Calculated properties

r2SCAN, calibrated gives BaSn₂ in No. 164 (element: Sn) an IS (119Sn) of 2.17 mm/s.
DFT (r2SCAN) gives Cu₂O₃Si in No. 1 a D_calc of 4.30 g/cm³ and a crystal binding energy relative to isolated atoms of 5.18 eV per atom.
DFT (r2SCAN) gives BIn₆ in No. 2 a D_calc of 6.82 g/cm³, a crystal binding energy relative to isolated atoms of 2.89 eV per atom and a total DOS at the Fermi energy of 0.39 per eV per atom.
DFT (PBEsol) gives Re₃Si in No. 167 a D_calc of 16.69 g/cm³, a decomposition energy (negative if stable) of 307 meV atom⁻¹ and a total DOS at the Fermi energy of 0.63 per eV per atom.
Experiment gives SrF2 (fluorite, Fm-3m) a surface energy of 0.26 J/m² (controlled cleavage). DFT (r2SCAN) predicts that the (101̄0) surface of Ni2In-type strontium difluoride in No. 194 (remark: perhaps lowered by a distortion) has a surface energy per unit area of 0.4 J/m².
r2SCAN+rVV10 predicts that copper oxoselenite in No. 2 has a D_calc of 4.99 g/cm³ and a crystal binding energy relative to isolated atoms of 3.99 eV per atom.
DFT (r2SCAN) predicts that GaRuO4 in Cmmm has a modulus of rigidity of 89 GPa and a Young's modulus E of 232 GPa.
DFT (r2SCAN) predicts that KAgC in C2/m (no spin) has an E_form of 0.3 eV per atom.
DFT (r2SCAN) predicts that the (210) surface of IrPaY in No. 62 has a vacuum work function of 3.4 eV.
Experimentally, Ge3N4 (γ, spinel, Fd-3m) has a shear modulus of 141 GPa (nanoindentation). DFT (r2SCAN) gives trigermanium tetranitride in No. 166 a modulus of rigidity of 75 GPa and a Young's modulus E of 178 GPa.
r2SCAN+U+rVV10 predicts that CuFeO₅Rh₂ in No. 36 has a D_calc of 7.22 g/cm³ and a decomposition energy (negative if stable) of 159 meV atom⁻¹.
DFT (r2SCAN) gives Ge₂VZr in No. 164 an E_form of -0.3 eV per atom.
DFT (r2SCAN) predicts that YCoC in P4/mmm has a V/N of 15 Å^3/atom.
r2SCAN+rVV10 predicts that AgGaNb2S5 in P31m has a calculated VBM–CBM gap of 0.0 eV.
r2SCAN+U predicts that calcite-type chromium orthoborate has a bulk modulus of 214 GPa.
hybrid DFT (HSE06) predicts that Fe₃InO₆ in No. 7 has a V/N of 11 Å^3/atom.
r2SCAN+rVV10 gives wurtz-kesterite Ag₂S₄SiZn an E_form of -0.6 eV per atom.
r2SCAN+rVV10 gives Cr₂S₅Y₂ in No. 11 a V/N of 20 Å^3/atom.
r2SCAN+rVV10 gives Cd₃HgTe₄ in No. 121 a V/N of 35 Å^3/atom.
r2SCAN+rVV10 gives Br₂Fe₂S in No. 12 a V/N of 22 Å^3/atom.
r2SCAN+rVV10 gives InReS₃ in No. 162 a V/N of 20 Å^3/atom.
DFT (r2SCAN) gives MoO₆Zn₃ in No. 1 a V/N of 12 Å^3/atom.
DFT (r2SCAN) predicts that LiMn₂N₃ in No. 166 has a modulus of rigidity of 61 GPa and a Young's modulus E of 155 GPa.
r2SCAN+rVV10 gives InSbTe₃ in No. 160 a magnetic moment per atom of 0.0 μ_B/atom.